When Ca$_5$Cu$_2$Ag (space group I4/mcm) is calculated with r2SCAN, the width of hyperbolic range is 0.00 eV and the mean interband ε2 from 800 to 2500 nm is 38.
We ran r2SCAN on SrCuAs$_2$ (space group I4/mmm) and found that its width of hyperbolic range is 1.37 eV and its mean interband ε2 from 800 to 2500 nm is 15.
We ran r2SCAN on Sc$_3$Pt (space group Pnma) and found that its width of hyperbolic range is 0.00 eV and its mean interband ε2 from 800 to 2500 nm is 28.
We ran r2SCAN on Zn$_2$InGa$_6$ (space group P4/mmm) and found that its width of hyperbolic range is 0.00 eV and its mean interband ε2 from 800 to 2500 nm is 88.
When La$_2$Ag$_3$Zn$_2$ (space group Cmcm) is calculated with r2SCAN, the width of hyperbolic range is 0.00 eV and the mean interband ε2 from 800 to 2500 nm is 50.
We ran r2SCAN on TaNi$_2$Pd (space group I4/mmm) and found that its width of hyperbolic range is 0.00 eV and its mean interband ε2 from 800 to 2500 nm is 16.
When Y$_2$SnSi$_2$ (space group P4/mbm) is calculated with r2SCAN, the width of hyperbolic range is 0.00 eV and the mean interband ε2 from 800 to 2500 nm is 41.
When Mg$_2$AgIn$_2$ (space group Amm2) is calculated with r2SCAN, the width of hyperbolic range is 0.00 eV and the mean interband ε2 from 800 to 2500 nm is 42.
We ran r2SCAN on Mg$_5$NiCu$_4$ (space group P4/mmm) and found that its width of hyperbolic range is 0.00 eV and its mean interband ε2 from 800 to 2500 nm is 25.
When Y$_6$PtP$_2$S$_3$ (space group C2/m) is calculated with r2SCAN, the width of hyperbolic range is 0.00 eV and the mean interband ε2 from 800 to 2500 nm is 23.
When La$_3$Os (space group Pnma) is calculated with r2SCAN, the width of hyperbolic range is 0.00 eV and the mean interband ε2 from 800 to 2500 nm is 47.
We ran r2SCAN on Ba$_4$AuZn$_3$ (space group Pmm2) and found that its width of hyperbolic range is 0.00 eV and its mean interband ε2 from 800 to 2500 nm is 30.